1. Cd₂HgSe₂Te (space group Imm2, orthorhombic), Te-site As, 1 of 5 replaced: rev-vdW-DF2 (remark: doubtful: it includes the strain energy of another functional's geometry) substitution energy E_sub 1.18 eV
2. L12 Pt₃In, In-site Fe, 1 of 8 replaced: DFT-LDA (remark: doubtful: it includes the strain energy of another functional's geometry) substitution energy E_sub 2.43 eV
3. Ga₃Al₃N₄P₂ (space group P-4m2, tetragonal), P-site Se, 1 of 8 replaced: DFT (PBEsol) substitution energy E_sub 0.55 eV
4. HfPtGa (space group P-62c), Ta substituting for Hf, 1 in 12: r2SCAN meta-GGA substitution energy E_sub 1.42 eV
5. Ti₆CuGa₂ (space group P-62m, hexagonal), Ti-site Mg (12-fold site), 1 of 18 replaced: r²SCAN+SOC (remark: doubtful: it includes the strain energy of another functional's geometry) substitution energy E_sub 0.41 eV
6. Mg3Sc9O2 (space group P-3m1), Ni substituting for Mg (site 1 of 2), 1 in 6: r²SCAN+rVV10 substitution energy E_sub -0.02 eV
7. NaCl (space group Immm, orthorhombic), Cl-site Se, +0.75% (110) epitaxial strain, dopant fraction 1/16: revTPSS (remark: doubtful: it includes the strain energy of another functional's geometry) substitution energy E_sub 3.28 eV
8. Ra₂Si (space group Fm-3m, cubic), Si-site N, 1 of 8 replaced: PET-MAD-S 1.6+D3(BJ) (machine-learned potential) substitution energy E_sub 1.28 eV
9. TaNi₁₄Ga (space group P4/mmm, tetragonal), Ni-site Fe (site 1 of 5), 1 of 28 replaced: r2SCAN meta-GGA substitution energy E_sub -0.72 eV
10. Zr₄NbAu₃ (space group P4/mmm, tetragonal), Au-site In (8-fold site), 1 of 12 replaced: HSE06 hybrid DFT substitution energy E_sub 0.30 eV
11. In₃GaPAs₃ (space group P3m1, trigonal), As-site Te (next to 3 Ga and 1 In), 1 of 12 replaced: r²SCAN+D3(BJ)+SOC (remark: doubtful: it includes the strain energy of another functional's geometry) substitution energy E_sub 0.62 eV
12. 2H-WS₂ (space group P6₃/mmc, hexagonal), S-site Ge, 1 of 16 replaced: DFT-LDA (remark: doubtful: it includes the strain energy of another functional's geometry) substitution energy E_sub 3.89 eV